First-principles data

gaseous W(CO)4(py)⁺ (doublet, cation of: tetracarbonyl(pyridine)tungsten) was studied in ωB97X-D3(BJ), where its zero-point energy equals 3.393 eV.